Relaxed structures from a DFT study of an O vacancy near the interface of SiO2 on the polar faces of Al0.25Ga0.75N

They can include metastable forms and reference structures, such as a clean host or a free molecule. Learned potentials proposed many of the starting structures, and made any amorphous part.

A periodic cell (Al20Ga59H6N75O72Si33), relaxed in r2SCAN:
265
Lattice="11.4786 0 0 -0.4415 11.4701 0 0.8757 -0.6175 24.9292" pbc="T T T"
N 8.503 7.181 0.488
N 2.302 8.841 0.452
N 4.64 11.068 0.575
N 9.416 4.158 0.681
N 6.254 4.9 0.745
N 3.31 5.721 0.719
N 0.171 6.444 0.712
N 5.432 7.945 0.68
N 1.05 3.395 0.849
N 10.763 9.567 0.848
N 7.799 10.338 0.836
N 1.889 0.415 0.88
N 10.389 1.134 0.925
N 7.241 1.909 0.861
N 4.151 2.7 0.951
Ga 10.304 7.715 1.235
Ga 4.107 9.31 1.216
Ga 6.805 0.091 1.349
Ga 3.762 0.851 1.306
Ga 11.168 4.698 1.344
Ga 8.046 5.41 1.256
Ga 1.933 7.032 1.273
Ga 7.233 8.527 1.305
Al 1.06 10.067 1.295
Ga 9.029 2.393 1.407
Ga 2.804 3.977 1.426
Al 5.036 6.183 1.374
Al 9.498 10.86 1.442
Al 0.607 1.66 1.465
Ga 5.929 3.174 1.501
N 8.061 5.456 3.242
N 10.297 7.728 3.212
N 4.133 9.234 3.22
N 1.125 9.988 3.205
N 6.802 0.095 3.298
N 3.755 0.859 3.28
N 0.65 1.651 3.324
N 9 2.409 3.349
N 11.194 4.694 3.286
N 5.036 6.227 3.275
N 1.998 7.019 3.255
N 7.186 8.493 3.253
N 9.468 10.802 3.311
N 5.94 3.21 3.411
N 2.837 4.002 3.358
Ga 1.979 0.335 3.876
Ga 10.35 1.129 3.938
Ga 4.153 2.657 3.943
Ga 1.059 3.442 3.947
Ga 9.416 4.213 3.928
Al 6.348 4.981 3.921
Al 3.292 5.755 3.902
Ga 0.187 6.49 3.872
Ga 8.54 7.23 3.897
Al 5.455 7.997 3.866
Al 2.41 8.768 3.883
Ga 10.804 9.508 3.866
Ga 7.687 10.281 3.922
Ga 4.604 11.029 3.92
Ga 7.238 1.876 3.975
N 1.982 0.349 5.818
N 6.365 4.975 5.816
N 3.273 5.765 5.802
N 0.219 6.463 5.841
N 5.459 8.035 5.78
N 2.443 8.747 5.808
N 10.806 9.522 5.809
N 10.357 1.118 5.868
N 7.231 1.838 5.912
N 4.159 2.652 5.881
N 1.035 3.455 5.875
N 9.476 4.218 5.872
N 8.558 7.255 5.852
N 7.661 10.316 5.877
N 4.646 11.016 5.887
Ga 2.829 3.964 6.443
Al 11.219 4.709 6.443
Al 1.963 6.987 6.41
Al 4.185 9.265 6.446
Ga 1.087 10.042 6.448
Al 6.812 0.087 6.506
Ga 3.744 0.844 6.48
Ga 0.658 1.629 6.469
Ga 9.021 2.4 6.469
Ga 5.941 3.188 6.495
Ga 8.118 5.47 6.519
Ga 5.053 6.253 6.493
Ga 10.34 7.755 6.464
Ga 7.22 8.522 6.514
Ga 9.466 10.788 6.464
N 11.225 4.685 8.322
N 1.972 6.959 8.308
N 6.826 0.099 8.412
N 3.737 0.885 8.437
N 0.713 1.589 8.404
N 9.026 2.383 8.388
N 2.879 3.924 8.373
N 10.321 7.786 8.41
N 4.233 9.241 8.359
N 1.105 10.104 8.404
N 9.484 10.776 8.393
N 5.923 3.224 8.455
N 8.082 5.449 8.473
N 5.115 6.248 8.485
N 7.19 8.5 8.488
Al 4.172 2.676 8.947
Ga 0.157 6.476 8.937
Ga 2.421 8.769 8.87
Al 2.013 0.37 9.034
Ga 10.374 1.099 8.997
Ga 7.263 1.901 9.046
Ga 1.09 3.416 8.994
Ga 9.468 4.167 9.015
Ga 3.328 5.691 9.011
Ga 4.624 11.045 9.045
Al 6.369 4.952 9.136
Ga 8.568 7.243 9.106
Al 5.471 8.008 9.131
Ga 10.815 9.56 9.109
Ga 7.74 10.294 9.087
N 4.149 2.721 10.788
N 2.415 8.689 10.787
N 10.407 1.146 10.874
N 1.081 3.376 10.919
N 9.488 4.111 10.924
N 0.2 6.504 10.867
N 2.058 0.385 10.974
N 7.313 1.892 11.014
N 3.262 5.738 10.995
N 7.791 10.294 11.026
N 6.36 4.925 11.106
Al 1.928 6.965 11.136
N 8.585 7.239 11.056
N 5.389 8.065 11.122
N 10.877 9.586 11.077
N 4.605 11.011 11.066
Ga 3.85 0.994 11.52
Al 0.658 1.619 11.482
Al 9.108 2.361 11.541
Ga 11.258 4.682 11.508
Ga 1.213 10.038 11.548
Ga 6.885 0.094 11.588
Ga 5.877 3.067 11.584
Ga 2.811 3.915 11.636
Ga 7.263 8.525 11.637
Al 3.979 9.303 11.577
Ga 8.212 5.397 11.661
Ga 10.39 7.771 11.736
Ga 5.014 6.208 11.8
Ga 9.566 10.9 11.874
O 5.102 1.893 13.045
O 2.512 9.639 13.066
O 0.502 1.396 13.185
O 9.341 2.089 13.235
H 2.877 3.84 13.154
O 11.407 5.116 13.259
H 10.512 7.855 13.265
O 7.034 -0.142 13.419
O 8.701 5.208 13.385
O 7.239 8.671 13.538
O 4.953 6.061 13.636
Si 10.495 1.081 13.773
Si 10.099 5.174 14.183
Si 6.887 10.027 14.224
Si 5.181 2.27 14.639
Si 2.838 9.283 14.649
O 6.348 3.417 14.724
O 3.33 7.759 14.707
O 4.085 10.299 14.826
Si 4.125 6.36 14.986
O 3.707 2.716 15.115
O 10.159 3.93 15.208
O 10.1 6.488 15.176
O 2.97 5.238 15.264
O 10.68 1.345 15.387
O 5.613 1.06 15.642
O 1.145 3.209 15.702
O 6.446 10.169 15.743
Si 2.665 3.738 15.819
O 1.747 9.515 15.806
O 7.725 5.553 15.871
Si 11.06 2.838 15.954
Si 7.094 4.044 16.031
Si 5.008 10.971 15.963
Si 8.925 6.618 16.256
O 5.029 6.549 16.361
O 8.567 8.219 16.433
O 10.83 9.623 16.618
O 8.102 2.959 16.669
O 5.901 4.219 17.123
Si 0.865 9.386 17.169
Si 9.38 9.346 17.29
O 2.985 3.737 17.388
O 4.384 10.619 17.384
O 10.584 2.898 17.522
O 8.502 10.697 17.504
Si 5.555 5.701 17.678
O 9.431 6.175 17.729
O 1.003 7.94 17.925
Si 9.025 2.884 18.008
O 1.31 10.546 18.237
O 6.888 6.211 18.498
Si 3.065 4.576 18.745
O 4.358 5.561 18.748
Si 8.332 -0.029 18.835
O 8.743 1.519 18.809
O 9.752 8.872 18.795
Si 5.175 -0.443 18.923
O 6.747 -0.169 18.908
O 1.764 5.527 18.9
Si 8.408 5.718 18.902
O 8.578 4.104 18.996
O 4.412 0.951 19.212
Si 1.329 7.042 19.261
Si 1.541 -0.412 19.781
O 4.322 9.757 19.84
O 3.218 3.424 19.858
O 2.581 7.741 20.008
O 2.004 1.115 20.054
Si 9.804 9.806 20.131
O 11.022 10.864 20.143
Si 3.456 1.861 20.168
O 8.47 10.705 20.161
O 8.88 6.407 20.28
O 11.534 6.883 20.267
Si 3.156 9.065 20.733
O 1.951 10.145 20.808
Si 10.134 7.096 21.042
O 9.923 8.69 21.272
O 4.236 1.919 21.581
O 5.8 -0.215 22.049
O 3.598 8.657 22.242
Si 5.228 1.175 22.601
O 10.088 6.461 22.559
O 6.138 8.652 23.139
O 5.365 4.21 23.218
O 11.485 4.285 23.273
O 2.765 4.711 23.342
O 1.534 7.316 23.259
O 10.221 1.916 23.374
O 6.429 1.953 23.369
O 8.788 4.097 23.376
O 7.399 6.264 23.394
O 8.217 -0.557 23.544
O 1.573 0.883 23.497
O 4.68 6.625 23.541
Ga 6.026 10.396 23.496
O 8.732 8.337 23.577
Si 2.683 8.377 23.573
O 10.351 10.352 23.593
Ga 7.026 3.73 23.729
Ga 1.197 5.57 23.689
Si 8.956 6.752 23.683
O 1.99 9.862 23.69
O 4.158 0.607 23.759
Si 10.22 3.461 23.793
Si 4.215 5.087 23.846
Si 6.152 7.255 23.832
Ga 11.303 0.592 23.876
Si 8.879 9.868 23.993
Si 2.725 -0.062 24.053
H 8.083 1.264 24.765
H 1.953 2.765 24.753
H 11.587 9.043 24.756
H 5.131 2.128 24.867

A periodic cell (Al20Ga59H6N75O72Si33), relaxed in r2SCAN:
265
Lattice="11.4786 0 0 -0.4415 11.4701 0 0.8757 -0.6175 24.9292" pbc="T T T"
N 8.495 7.184 0.479
N 2.286 8.841 0.459
N 4.628 11.062 0.572
N 9.4 4.16 0.677
N 6.241 4.902 0.744
N 3.295 5.723 0.717
N 0.156 6.446 0.708
N 5.423 7.942 0.675
N 1.032 3.398 0.847
N 10.748 9.568 0.847
N 7.787 10.332 0.822
N 1.871 0.412 0.882
N 10.374 1.136 0.921
N 7.224 1.908 0.858
N 4.131 2.703 0.954
Ga 10.289 7.717 1.233
Ga 4.095 9.306 1.215
Ga 6.793 0.088 1.341
Ga 3.747 0.85 1.3
Ga 11.149 4.7 1.341
Ga 8.032 5.415 1.251
Ga 1.916 7.031 1.273
Ga 7.221 8.524 1.299
Al 1.041 10.068 1.302
Ga 9.011 2.395 1.401
Ga 2.784 3.981 1.426
Al 5.02 6.184 1.374
Al 9.481 10.861 1.436
Al 0.59 1.662 1.463
Ga 5.912 3.175 1.498
N 8.035 5.462 3.236
N 10.271 7.733 3.21
N 7.16 8.496 3.246
N 4.106 9.236 3.217
N 1.097 9.991 3.208
N 6.776 0.097 3.29
N 3.73 0.862 3.276
N 0.625 1.656 3.323
N 8.973 2.415 3.342
N 11.167 4.701 3.283
N 5.009 6.231 3.273
N 1.972 7.024 3.253
N 9.441 10.806 3.305
N 5.915 3.216 3.406
N 2.809 4.009 3.356
Ga 1.952 0.34 3.873
Ga 10.32 1.134 3.929
Ga 4.126 2.663 3.936
Ga 1.031 3.45 3.942
Ga 9.388 4.219 3.923
Al 6.321 4.986 3.918
Al 3.264 5.762 3.903
Ga 0.16 6.495 3.871
Ga 8.511 7.235 3.893
Al 5.428 8.001 3.865
Al 2.382 8.771 3.882
Ga 10.775 9.513 3.868
Ga 7.659 10.284 3.915
Ga 4.578 11.032 3.915
Ga 7.211 1.879 3.968
N 1.943 0.354 5.816
N 6.328 4.982 5.813
N 3.235 5.777 5.802
N 0.183 6.472 5.841
N 8.517 7.263 5.846
N 5.421 8.042 5.778
N 2.404 8.754 5.807
N 10.767 9.529 5.813
N 10.316 1.127 5.858
N 7.193 1.844 5.903
N 4.123 2.663 5.872
N 0.998 3.467 5.869
N 9.438 4.228 5.867
N 7.621 10.32 5.866
N 4.608 11.021 5.882
Ga 2.793 3.975 6.437
Al 11.179 4.718 6.439
Al 1.925 6.998 6.415
Al 4.144 9.27 6.445
Ga 1.05 10.047 6.448
Al 6.777 0.093 6.499
Ga 3.71 0.856 6.465
Ga 0.615 1.64 6.453
Ga 8.98 2.41 6.462
Ga 5.905 3.195 6.491
Ga 8.08 5.48 6.519
Ga 5.016 6.26 6.495
Ga 10.296 7.758 6.459
Ga 7.18 8.53 6.515
Ga 9.419 10.799 6.453
N 11.178 4.7 8.317
N 1.925 6.978 8.318
N 6.783 0.105 8.4
N 3.691 0.903 8.417
N 0.658 1.607 8.384
N 8.976 2.397 8.378
N 5.879 3.231 8.448
N 2.836 3.939 8.366
N 10.26 7.786 8.403
N 4.177 9.246 8.357
N 1.054 10.113 8.417
N 9.418 10.793 8.38
N 8.036 5.461 8.472
N 5.068 6.255 8.485
N 7.139 8.51 8.486
Al 4.128 2.691 8.939
Ga 0.107 6.489 8.937
Ga 2.379 8.778 8.892
Al 1.965 0.402 8.992
Ga 10.32 1.113 8.986
Ga 7.217 1.904 9.045
Ga 1.046 3.432 8.977
Ga 9.419 4.177 9.011
Ga 3.28 5.704 9.018
Ga 4.578 11.056 9.025
Al 6.326 4.958 9.132
Ga 8.504 7.254 9.123
Al 5.421 8.016 9.138
Ga 10.73 9.563 9.068
Ga 7.683 10.299 9.103
N 4.097 2.734 10.783
N 2.342 8.723 10.847
N 1.997 0.419 10.939
N 10.351 1.16 10.859
N 1.036 3.393 10.896
N 9.437 4.119 10.92
N 0.141 6.522 10.866
N 7.263 1.892 11.01
N 3.204 5.755 11.001
N 10.771 9.593 11.033
N 7.73 10.292 11.046
N 4.55 11.03 11.004
N 6.319 4.928 11.095
N 8.51 7.255 11.08
N 5.319 8.068 11.106
Al 1.867 6.978 11.166
Ga 1.087 10.085 11.337
Ga 3.807 0.995 11.481
Al 0.594 1.649 11.465
Al 9.052 2.366 11.54
Ga 11.209 4.69 11.487
Ga 6.815 0.093 11.594
Ga 5.832 3.074 11.581
Ga 2.758 3.924 11.638
Al 3.947 9.341 11.624
Ga 8.165 5.403 11.671
Ga 10.32 7.781 11.732
Ga 7.171 8.537 11.699
Ga 4.973 6.211 11.787
Ga 9.492 10.919 11.883
O 5.082 1.918 13.039
O 2.948 9.688 13.15
O 0.451 1.437 13.166
O 9.28 2.078 13.233
H 2.811 3.833 13.155
O 11.404 5.095 13.239
H 10.469 7.882 13.258
O 6.787 -0.243 13.384
O 8.698 5.201 13.386
O 4.959 5.938 13.614
O 6.916 8.613 13.584
Si 10.45 1.072 13.751
Si 10.104 5.145 14.172
Si 6.44 9.941 14.28
Si 5.171 2.244 14.639
O 3.324 7.614 14.701
Si 3.13 9.187 14.68
O 6.367 3.356 14.768
Si 4.168 6.25 14.979
O 4.635 9.883 14.979
O 3.698 2.679 15.115
O 10.166 3.897 15.192
O 10.143 6.454 15.166
O 2.996 5.173 15.307
O 10.658 1.316 15.369
O 5.497 0.998 15.641
O 1.149 3.161 15.711
Si 2.666 3.68 15.847
O 2.072 9.577 15.839
O 6.737 10.402 15.816
Si 11.061 2.799 15.941
O 7.786 5.515 15.9
Si 7.141 4.004 16.051
Si 5.231 10.969 16.136
O 5.107 6.497 16.322
Si 8.995 6.594 16.27
O 8.709 8.207 16.465
O 11.042 9.56 16.56
O 8.134 2.909 16.694
Si 1.076 9.374 17.144
O 5.957 4.187 17.152
Si 9.583 9.332 17.264
O 2.997 3.677 17.415
O 10.615 2.874 17.517
O 4.477 10.598 17.476
O 8.752 10.706 17.527
Si 5.627 5.685 17.665
O 9.508 6.13 17.735
O 1.197 7.927 17.91
Si 9.068 2.859 18.028
O 1.448 10.54 18.227
O 6.954 6.203 18.491
Si 3.143 4.556 18.743
O 4.409 5.575 18.71
Si 8.491 -0.07 18.834
O 8.804 1.501 18.846
O 9.972 8.866 18.775
O 6.905 -0.28 18.878
O 1.846 5.504 18.936
Si 8.472 5.7 18.904
O 8.622 4.085 19.011
Si 4.884 10.979 19.02
O 4.606 0.921 19.327
Si 1.43 7.029 19.272
Si 1.673 -0.402 19.76
O 3.385 3.425 19.86
O 4.471 9.691 19.906
O 2.128 1.134 19.987
O 2.655 7.734 20.062
Si 9.964 9.789 20.12
O 11.163 10.868 20.15
Si 3.577 1.861 20.184
O 11.61 6.862 20.25
O 8.617 10.667 20.163
O 8.949 6.412 20.27
Si 3.252 9.054 20.773
O 2.098 10.187 20.8
Si 10.214 7.081 21.036
O 10.049 8.678 21.268
O 4.245 1.935 21.646
O 5.816 -0.208 22.053
O 3.633 8.668 22.301
Si 5.241 1.167 22.638
O 10.119 6.451 22.557
O 6.164 8.643 23.131
O 5.36 4.198 23.223
O 11.487 4.272 23.275
O 2.76 4.714 23.336
O 1.535 7.313 23.252
O 6.437 1.945 23.41
O 10.213 1.914 23.37
O 8.783 4.096 23.367
O 7.412 6.265 23.387
O 8.213 -0.557 23.539
O 1.575 0.888 23.496
O 4.691 6.615 23.536
O 8.759 8.34 23.542
Ga 6.026 10.381 23.499
Si 2.67 8.38 23.593
O 10.35 10.36 23.589
Ga 7.024 3.733 23.735
Ga 1.191 5.567 23.686
Si 8.97 6.755 23.666
O 1.962 9.858 23.689
O 4.165 0.571 23.776
Si 10.213 3.459 23.789
Si 4.212 5.083 23.843
Si 6.159 7.247 23.827
Ga 11.301 0.598 23.873
Si 8.878 9.868 23.979
Si 2.714 -0.069 24.056
H 8.061 1.265 24.762
H 1.936 2.767 24.751
H 11.575 9.046 24.755
H 5.113 2.139 24.872

A periodic cell (Al20Ga59H6N75O72Si33, charge +2), relaxed in r2SCAN:
265
Lattice="11.4786 0 0 -0.4415 11.4701 0 0.8757 -0.6175 24.9292" pbc="T T T"
N 8.476 7.165 0.481
N 2.269 8.82 0.456
N 4.607 11.036 0.569
N 9.378 4.138 0.672
N 6.222 4.879 0.74
N 3.276 5.7 0.705
N 0.137 6.426 0.695
N 5.405 7.917 0.667
N 1.008 3.374 0.845
N 10.725 9.543 0.847
N 7.762 10.307 0.824
N 1.845 0.388 0.883
N 10.35 1.117 0.927
N 7.201 1.883 0.862
N 4.104 2.681 0.956
Ga 8.01 5.391 1.236
Ga 10.268 7.693 1.221
Ga 4.074 9.279 1.199
Ga 6.769 0.062 1.333
Ga 3.722 0.825 1.28
Ga 11.127 4.679 1.323
Ga 1.898 7.007 1.254
Ga 7.197 8.5 1.289
Al 1.018 10.043 1.288
Ga 8.986 2.374 1.391
Ga 2.759 3.961 1.413
Al 4.999 6.159 1.359
Al 9.458 10.838 1.425
Al 0.566 1.639 1.459
Ga 5.887 3.151 1.487
N 8.004 5.429 3.229
N 1.943 6.992 3.246
N 10.243 7.703 3.209
N 7.128 8.467 3.244
N 4.075 9.205 3.211
N 1.065 9.962 3.208
N 6.744 0.067 3.293
N 3.697 0.833 3.27
N 0.593 1.627 3.327
N 8.942 2.386 3.342
N 11.137 4.671 3.275
N 4.979 6.199 3.265
N 9.41 10.777 3.305
N 5.881 3.186 3.404
N 2.779 3.979 3.353
Ga 0.134 6.462 3.848
Al 5.393 7.968 3.843
Ga 10.744 9.483 3.85
Ga 1.923 0.31 3.854
Ga 10.287 1.106 3.912
Ga 7.177 1.853 3.949
Ga 4.094 2.632 3.918
Ga 1.001 3.424 3.926
Ga 9.357 4.191 3.903
Al 6.29 4.955 3.902
Al 3.235 5.73 3.885
Ga 8.479 7.2 3.866
Al 2.352 8.738 3.862
Ga 7.627 10.253 3.895
Ga 4.541 11 3.893
N 1.903 0.321 5.815
N 6.29 4.946 5.809
N 3.199 5.739 5.795
N 0.148 6.431 5.835
N 8.475 7.216 5.828
N 5.377 8.002 5.766
N 2.365 8.716 5.801
N 10.726 9.495 5.818
N 10.273 1.093 5.862
N 7.153 1.815 5.896
N 4.084 2.624 5.87
N 0.962 3.432 5.867
N 9.4 4.192 5.861
N 7.581 10.283 5.868
N 4.559 10.986 5.875
Ga 0.577 1.609 6.42
Ga 8.935 2.382 6.434
Ga 2.759 3.939 6.417
Al 11.139 4.679 6.42
Al 1.89 6.957 6.392
Ga 10.252 7.707 6.409
Al 4.104 9.232 6.42
Ga 1.021 10.01 6.41
Ga 9.376 10.766 6.427
Al 6.724 0.065 6.456
Ga 3.666 0.823 6.451
Ga 5.862 3.161 6.472
Ga 8.041 5.437 6.5
Ga 4.976 6.218 6.475
Ga 7.135 8.476 6.465
N 11.128 4.652 8.313
N 1.887 6.934 8.312
N 4.132 9.202 8.346
N 6.713 0.077 8.367
N 3.626 0.863 8.435
N 0.601 1.574 8.377
N 8.925 2.365 8.373
N 5.832 3.19 8.447
N 2.798 3.898 8.36
N 10.204 7.725 8.367
N 7.083 8.441 8.45
N 1.017 10.071 8.41
N 9.366 10.759 8.407
N 7.996 5.412 8.473
N 5.025 6.204 8.482
Ga 10.276 1.118 8.92
Al 4.085 2.654 8.935
Ga 1.014 3.401 8.946
Ga 0.067 6.446 8.889
Ga 2.343 8.728 8.871
Ga 10.712 9.478 8.945
Al 1.892 0.366 8.971
Ga 7.161 1.869 9.018
Ga 9.372 4.138 9.011
Ga 3.242 5.658 9.009
Ga 7.563 10.234 8.972
Ga 4.519 11.009 8.991
Al 6.284 4.913 9.126
Ga 8.452 7.203 9.096
Al 5.367 7.961 9.113
N 4.053 2.681 10.798
N 11.566 6.498 10.821
N 2.288 8.68 10.845
N 10.284 1.115 10.875
N 0.996 3.355 10.868
N 1.876 0.387 10.97
N 7.216 1.842 10.984
N 9.404 4.047 10.952
N 3.163 5.707 11.012
N 10.723 9.513 10.973
N 7.599 10.223 10.951
N 4.486 10.985 10.993
N 6.292 4.883 11.106
N 8.456 7.205 11.072
N 5.265 8.023 11.084
Al 1.82 6.928 11.152
Ga 9.366 10.803 11.191
Ga 1.038 10.029 11.293
Ga 3.712 0.929 11.378
Ga 11.191 4.67 11.425
Al 0.521 1.656 11.495
Ga 6.727 0.073 11.576
Al 8.955 2.303 11.563
Ga 5.792 3.039 11.601
Ga 2.716 3.881 11.65
Al 3.901 9.288 11.624
Ga 8.133 5.355 11.683
Ga 10.259 7.702 11.705
Ga 7.093 8.462 11.687
Ga 4.937 6.171 11.791
O 5.203 2.004 13.1
O 2.955 9.666 13.149
O 11.746 1.781 13.203
H 2.754 3.763 13.17
O 11.505 5.158 13.165
H 10.417 7.847 13.234
O 9.106 1.965 13.295
O 6.897 -0.233 13.351
O 8.809 5.217 13.392
O 5.031 5.973 13.622
O 6.858 8.613 13.556
Si 10.464 2.048 14.107
Si 10.231 5.181 14.114
Si 6.425 9.955 14.264
Si 5.286 2.322 14.686
Si 3.187 9.241 14.696
O 6.44 3.473 14.844
O 3.457 7.683 14.754
O 10.423 3.646 14.883
O 4.669 10.011 14.945
Si 4.286 6.316 15.008
O 3.799 2.726 15.178
O 3.108 5.244 15.333
O 10.339 6.245 15.322
O 10.816 1.477 15.607
O 5.662 1.077 15.67
O 6.793 10.393 15.792
O 1.304 3.33 15.926
O 7.889 5.594 15.899
O 2.137 9.628 15.852
Si 2.865 3.78 15.952
Si 7.213 4.111 16.116
Si 11.276 2.933 16.216
Si 5.324 11.035 16.152
Si 9.125 6.591 16.339
O 5.216 6.539 16.355
O 8.9 8.209 16.423
O 11.129 9.651 16.58
O 8.296 3.053 16.692
Si 1.157 9.429 17.173
O 6.093 4.282 17.269
Si 9.678 9.378 17.276
O 3.248 3.787 17.494
O 4.565 10.668 17.485
O 8.796 10.726 17.512
O 10.671 3.246 17.656
Si 5.714 5.789 17.741
O 9.577 6.136 17.817
O 1.24 7.97 17.916
Si 9.098 2.997 18.112
O 1.549 10.589 18.247
O 7.039 6.356 18.522
Si 8.573 -0.013 18.823
O 8.959 1.556 18.787
Si 3.27 4.66 18.841
O 4.521 5.696 18.81
O 10.038 8.909 18.788
O 6.979 -0.153 18.881
Si 5.399 -0.41 19.04
O 1.945 5.578 18.959
Si 8.509 5.79 18.991
O 8.568 4.16 19.107
O 4.664 0.997 19.342
Si 1.489 7.096 19.297
Si 1.753 -0.326 19.771
O 2.17 1.229 19.94
O 3.467 3.509 19.94
O 4.548 9.758 19.908
O 2.693 7.845 20.067
Si 10.041 9.839 20.134
O 11.243 10.916 20.142
Si 3.624 1.925 20.208
O 8.699 10.731 20.152
O 9.002 6.497 20.337
O 11.666 6.899 20.268
Si 3.323 9.144 20.794
O 2.202 10.314 20.829
Si 10.291 7.14 21.09
O 10.137 8.74 21.292
O 4.237 1.935 21.689
O 5.817 -0.209 22.056
O 3.661 8.716 22.321
O 10.175 6.48 22.595
Si 5.233 1.151 22.664
O 6.171 8.622 23.121
O 5.36 4.194 23.205
O 1.566 7.282 23.216
O 11.481 4.244 23.271
O 2.751 4.684 23.324
O 6.423 1.93 23.441
O 10.188 1.894 23.367
O 8.777 4.094 23.356
O 7.414 6.249 23.378
O 8.197 -0.571 23.543
O 1.558 0.87 23.496
O 4.676 6.603 23.524
O 8.752 8.326 23.53
Ga 6.014 10.356 23.493
Si 2.673 8.368 23.583
O 10.336 10.345 23.61
Ga 7.017 3.722 23.727
Ga 1.184 5.547 23.668
Si 8.97 6.743 23.666
O 1.928 9.829 23.695
O 4.153 0.53 23.786
Si 10.199 3.44 23.78
Si 4.201 5.065 23.825
Si 6.152 7.224 23.813
Ga 11.283 0.586 23.873
Si 8.86 9.851 23.98
Si 2.691 -0.097 24.053
H 1.913 2.737 24.748
H 8.035 1.241 24.766
H 11.551 9.026 24.755
H 5.093 2.125 24.874
